Simulation summary

At the DFT-r2SCAN level, wurtzite AlN (space group P6₃mc) (+0.75% biaxial strain in the (0001) plane) shows a length of lattice vector a of 3.130 Å, a c of 4.958 Å, a crystal density of 3.236 g/cm^3, an average nearest-neighbor distance ⟨dNN⟩ of 1.897 Å, a minimum first-shell coordination distance d_min of N of 1.897 Å and a distance from N to its farthest first-shell neighbor of 1.902 Å. In experiments on AlN (hexagonal, P63mc), a = 3.111, c = 4.974 Å (ceramic, after sintering at 4.95 GPa and 1700 C, X-ray diffraction). In experiments on unstrained AlN (hexagonal, P63mc), the density is 3.26 g/cm³ (theoretical). According to MACE-MPA-0+D3(BJ) (machine-learned potential), In2 Se1 Te1 (space group R3m) (remark: without LO-TO splitting) has a highest-frequency Γ mode without LO–TO splitting of 202 1/cm. At the DFT-PBE level, O2 Sn1 (space group P4₂/mnm) (on the lattice of PbO2) shows a softest optical mode frequency at q = 0 (negative if unstable) of 120.6 1/cm. At the r2SCAN+rVV10 level, La (space group Im-3m) shows an average DOS within approximately ±0.2 eV of the Fermi level of 2.718 states/eV per atom, a mean Fermi speed of 2.988 10⁵ m/s and an energy relative to hcp of 94.98 meV/atom. At the SevenNet-0 (machine-learned potential) level, a freestanding sheet of Se1 Te1 Zr1 (-1.5% biaxial strain in its plane) shows a total energy per atom referenced to zero strain of 2.609 meV/atom and a mean normal membrane stress (tension positive) of -0.651 N/m. According to DFT-HSE06, Ag2 Ca1 Pb2 Zr1 (space group P-62m) (at 2 GPa) has a calculated band gap of 0.21 eV. At the DFT (LDA) level, Ti2Se2STe (space group P3m1) (at 8 GPa) shows a V/N of 18.7 A^3/atom. According to vdW-DF-cx, Bi1 Sb1 Te2 (space group P3m1) (-3.6% biaxial strain in the (0001) plane) (remark: doubtful) has a total energy per atom referenced to zero strain of 18.47 meV/atom. According to r2SCAN+D3(BJ), S3 Se4 Te1 W4 (space group Cm) (+1.6% uniaxial strain along [010]) has a directionally averaged hole effective mass (harmonic mean) of 0.804 m_e, a total energy per atom referenced to zero strain of 3.042 meV/atom and a stress along the uniaxial loading direction (positive for tension) of 3.014 GPa. According to PBE+D3(BJ), Ga2 Se1 Te1 (space group P3m1) (+1.6% biaxial strain in the (0001) plane) has a length of lattice vector a of 4.001 Å, a c of 15.95 Å, a crystal density of 5.195 g/cm^3, an average nearest-neighbor distance ⟨dNN⟩ of 2.527 Å, a minimum first-shell coordination distance d_min of Se of 2.546 Å and a distance from Se to its farthest first-shell neighbor of 2.547 Å. At the DFT-PBEsol level, RuRhNi (space group I4mm) (remark: doubtful) shows a c of 10.77 Å. At the DFT-PBEsol level, Ge1 N4 Sn2 (space group P2₁/m) (+1% uniaxial strain along [001]) shows a total energy per atom referenced to zero strain of 0.512 meV/atom and a stress along the uniaxial loading direction (positive for tension) of 1.165 GPa. According to r2SCAN+D3(BJ)-ATM, Ca1 O6 Sr1 Ti2 (space group I-42m) (-1.2% biaxial strain in the (001) plane) (remark: doubtful) has a directionally averaged hole effective mass (harmonic mean) of 1.264 m_e. According to PBE+D3(BJ), Ga2 In2 S1 Se3 (space group P3m1) (+1.5% biaxial strain in the (0001) plane) has a softest optical mode frequency at q = 0 (negative if unstable) of 18.66 1/cm. At the PW91 level, ZrNb2CN2 (space group I4/mmm) (+3% biaxial strain in the (110) plane) shows an average DOS within approximately ±0.2 eV of the Fermi level of 0.432 states/eV per atom. According to PBEsol+SOC, L12 Pt₃Ga (space group Pm-3m) has an average DOS within approximately ±0.2 eV of the Fermi level of 0.630 states/eV per atom and a mean Fermi speed of 3.227 10⁵ m/s.